Simulation summary

We ran r2SCAN meta-GGA on Mg$_{2}$IrAu (space group P4/mmm) and found that its elastic shear modulus is 61.8 GPa, its Young's modulus is 159 GPa, its Poisson's ratio σ is 0.29, its density ρ is 11.5 g cm⁻³, its K is 124 GPa and its A$_{U}$ is 0.85.
When ordered Rb$_{0.5}$Li$_{0.5}$PbBr$_{3}$ (space group R3) is calculated with HSE06 hybrid DFT, the computed band gap is 3.50 eV.